DFT results

Q: What does r²SCAN give for Ba$_3$Pt$_2$Sn$_3$ (Cmcm)?
A: The principal EFG component V$_{zz}$ at the Pt site is 22.2 ×10²¹ V/m² and the Pt-site field-gradient asymmetry parameter is 0.42.

Task: estimate the r²SCAN result for Na$_3$Zn$_2$AuO$_6$ (C2/m).
Answer: principal EFG component V$_{zz}$ at the Au site 1.64 ×10²¹ V/m² and Au-site field-gradient asymmetry parameter 0.53

Task: estimate the r²SCAN result for Mg3RhPt2 (P4/mmm).
Answer: principal EFG component V$_{zz}$ at the Pt site -7.54 ×10²¹ V/m² and Pt-site field-gradient asymmetry parameter 0.00

Task: estimate the r²SCAN result for LaPtCuAl$_2$ (P4/nmm).
Answer: principal EFG component V$_{zz}$ at the Pt site 1.95 ×10²¹ V/m² and Pt-site field-gradient asymmetry parameter 0.00

Q: What does r²SCAN give for LaAu$_3$Al$_7$ (R$\bar{3}$c)?
A: The principal EFG component V$_{zz}$ at the Au site is -6.99 ×10²¹ V/m² and the Au-site field-gradient asymmetry parameter is 0.66.

Q: What does r²SCAN give for Nb$_2$PtSi$_2$ (C2/m)?
A: The principal EFG component V$_{zz}$ at the Pt site is 14.9 ×10²¹ V/m² and the Pt-site field-gradient asymmetry parameter is 0.74.

Q: What does r²SCAN give for HfRuPtCu (Pmmm)?
A: The principal EFG component V$_{zz}$ at the Hf site is -5.87 ×10²¹ V/m², the Hf-site field-gradient asymmetry parameter is 0.10, the unsigned quadrupole coupling constant (QCC) of Hf is 478 MHz and the frequency of the uppermost Hf NQR line is 102 MHz.

Task: estimate the r²SCAN result for VNi$_6$Ir (Amm2).
Answer: principal EFG component V$_{zz}$ at the Ir site -7.54 ×10²¹ V/m² and Ir-site field-gradient asymmetry parameter 0.66

Q: What does r²SCAN give for ScMg$_8$Pt$_6$ (R$\bar{3}$)?
A: The principal EFG component V$_{zz}$ at the Pt site is 10.6 ×10²¹ V/m² and the Pt-site field-gradient asymmetry parameter is 0.40.

Task: estimate the r²SCAN+rVV10 result for HgNO$_2$ (P2$_1$/c).
Answer: principal EFG component V$_{zz}$ at the Hg site -48.8 ×10²¹ V/m², Hg-site field-gradient asymmetry parameter 0.13, unsigned quadrupole coupling constant (QCC) of Hg 456 MHz and frequency of the uppermost Hg NQR line 229 MHz

Task: estimate the r²SCAN result for Ca$_3$IrAg (Fmmm).
Answer: principal EFG component V$_{zz}$ at the Ir site -29.2 ×10²¹ V/m², Ir-site field-gradient asymmetry parameter 0.54, unsigned quadrupole coupling constant (QCC) of Ir 577 MHz, frequency of the uppermost Ir NQR line 302 MHz and Ag-site field-gradient asymmetry parameter 0.19

Task: estimate the r²SCAN result for SrCaAu$_2$Ge$_2$ (P$\bar{3}$m1).
Answer: principal EFG component V$_{zz}$ at the Au site 33.4 ×10²¹ V/m²

Q: What does r²SCAN give for YAuSe$_2$ (Pc)?
A: The principal EFG component V$_{zz}$ at the Au site is -26.9 ×10²¹ V/m², the Au-site field-gradient asymmetry parameter is 0.73, the unsigned quadrupole coupling constant (QCC) of Au is 356 MHz and the frequency of the uppermost Au NQR line is 193 MHz.

Q: What does r²SCAN give for Hf$_2$Pd$_3$Pt (P4mm)?
A: The principal EFG component V$_{zz}$ at the Pt site is -26.4 ×10²¹ V/m² and the Pt-site field-gradient asymmetry parameter is 0.00.

Task: estimate the r²SCAN result for BaCaPt$_2$Zn$_2$ (P$\bar{3}$m1).
Answer: principal EFG component V$_{zz}$ at the Pt site 15.9 ×10²¹ V/m² and Pt-site field-gradient asymmetry parameter 0.00

Task: estimate the r²SCAN+U+rVV10 result for Fr$_2$Fe$_2$Cl$_7$ (Cm).
Answer: principal EFG component V$_{zz}$ at the Fr site -11.8 ×10²¹ V/m² and Fr-site field-gradient asymmetry parameter 0.82